Simulation summary

Calculations on wurtzite AlN [#186] (+0.5% [0001] uniaxial strain) with r2SCAN yield a directionally averaged hole effective mass (harmonic mean) of 0.684 mₑ.
With LDA, we obtain for Cd2ClI3 [#166] (+1.6% (0001) biaxial strain) a directionally averaged hole effective mass (harmonic mean) of 0.647 mₑ.
Calculations on NaNbO6W [#146] with PBE (remark: doubtful) yield a directionally averaged hole effective mass (harmonic mean) of 2.130 mₑ.
With RPBE, we obtain for Ba2Br2O [#65] (remark: doubtful) a directionally averaged hole effective mass (harmonic mean) of 2.250 mₑ.
With LDA, we obtain for beta-BiI (+1.5% [100] uniaxial strain) a directionally averaged hole effective mass (harmonic mean) of 0.733 mₑ.
With r2SCAN+rVV10, we obtain for Ga2In2Se3Te [#156] a directionally averaged hole effective mass (harmonic mean) of 0.578 mₑ.
Calculations on F8Mg3Pb [#65] with PBE (remark: doubtful) yield a directionally averaged hole effective mass (harmonic mean) of 1.761 mₑ.
With r2SCAN, we obtain for CsLaO6Zr2 [#38] (-2% [010] uniaxial strain) a directionally averaged hole effective mass (harmonic mean) of 1.390 mₑ, an E_strained − E_unstrained of 4.246 meV atom⁻¹ and an applied uniaxial stress (σ > 0 for tension) of -4.654 GPa.